Simulation summary

## Sc₂InYN₄ [#65]
PET-OMAD-S+D3(BJ) (machine-learned potential) results
remark: without LO-TO splitting
highest zone-center phonon: 643 cm⁻¹

## YGe₂ [#191]
LDA results
density of states within about 0.2 eV of the Fermi level: 0.449 states/eV per atom
mean Fermi velocity: 7.229 10⁵ m/s

## TaNbCuAl3 [R3m]
PET-OMAD-S (machine-learned potential) results
shear modulus (Hill average): 100.4 GPa
Young's modulus (Hill average): 245.4 GPa
elastic constant C11: 276.8 GPa
elastic constant C12: 71.56 GPa
elastic constant C13: 80.34 GPa
elastic constant C33: 307.8 GPa

## Ca₂PdCuP₂ [#187]
MACE-MPA-0 (machine-learned potential) results
lowest optical phonon at the zone centre (negative if imaginary): 76.62 cm⁻¹

## LaHCl₂ [#160]
RPA@r²SCAN results
formation energy: -2.0 eV per atom

## cinnabar-phase CdTe
HSE06 results
theoretical smallest direct gap: 0.949 eV
experimental value: CdTe (F-43m): band gap 1.4 eV (298 K, direct)

## Ag2RhCu [P4mm]
WC results
formation energy: 0.1 eV per atom

## NaLiAl₂O₄ [#166], 1:1 superlattice
r²SCAN results
hole mass (harmonic mean over directions): 2.103 m_e

## WVC₂ [#157]
r²SCAN results
density of states within about 0.4 eV of the Fermi level: 0.342 states/eV per atom

## MgInZr8Cu2 [I4/mmm]
r²SCAN results
lattice constant a: 4.487 Å
lattice constant c: 25.05 Å
density: 6.559 g/cm³
mean distance to the nearest neighbour: 3.001 Å

## Y2ScPt6Pd3 [C2/m]
r²SCAN results
volume: 17 Å³ per atom

## KRbLi2I4 [Amm2]
HSE06 results
remark: doubtful: it includes the strain energy of another functional's geometry
energy of mixing from RbLiI2 and KLiI2 in the Cmcm structure: 1.322 meV/atom

## LaY₃O [#123]
BEEF-vdW results
transverse speed of sound in a polycrystal: 2.370 km/s
elastic Debye temperature: 266.1 K

## CdGe2SeTe2 [P3m1]
LDA results
remark: doubtful: the cell is unstable against strain in DFT
elastic constant C11: 94.39 GPa
elastic constant C12: 38.31 GPa
elastic constant C13: 34.74 GPa
elastic constant C33: 68.40 GPa
elastic constant C44: 0.55 GPa

## Ca2Zn4Si3Ge [Amm2]
r²SCAN results
remark: doubtful: the cell and its end members may not have kept one structure
energy of mixing from CaZn2Si2 and CaZn2Ge2 in the I4/mmm structure: 1.472 meV/atom

## La₂CuAsS₅ [#46], fixed La₂CuSbS₅ cell
HSE06 results
theoretical smallest direct gap: 2.499 eV